First-principles data

Task: estimate the r²SCAN+rVV10 result for the reaction Ge2H6 → GeH2(GeH3)* + H* (opening one of the surface's Si-Si bonds) on Si(100)-(2×1), with one H on each dimer atom (1.18 nm² cell).
Answer: Ge-Si distance at the transition state (a bond that the reaction forms) 2.77 Å, H-Si distance at the transition state (a bond that the reaction forms) 2.22 Å, Ge-H distance at the transition state (a bond that the reaction breaks) 1.85 Å, Si-Si distance at the transition state (a bond that the reaction breaks) 3.09 Å, lower bound on the transition state's imaginary frequency 908 cm-1 and zero-point correction to the transition-state energy (relative to the separated reactants) -0.05 eV

Q: What does r²SCAN+rVV10 give for the reaction Ge2H6 → GeH2(GeH3)* + H* on Si₀.₅Ge₀.₅(100)-(2×1) slab with one Cl adsorbed on each atom of the surface dimers (surface cell area 1.22 nm²) (remark: one random arrangement of the alloy)?
A: The Ge-Si distance at the transition state (a bond that the reaction forms) is 2.77 Å, the H-Ge distance at the transition state (a bond that the reaction forms) is 2.05 Å, the Ge-H distance at the transition state (a bond that the reaction breaks) is 1.94 Å and the lower bound on the transition state's imaginary frequency is 847 cm-1.